First-principles data

Task: estimate the r2SCAN result for wurtzite-derived Mg2PN3.
Answer: specific heat at 300 K 0.786 J/(g K)

Task: estimate the r2SCAN+U and HSE06 result for monoclinic Rb2KCoF6 (C2/m, no. 12).
Answer: strongest infrared line 474 cm-1, strongest infrared line's intensity 436 km/mol, total infrared intensity 1961 km/mol and highest polar longitudinal frequency 554 cm-1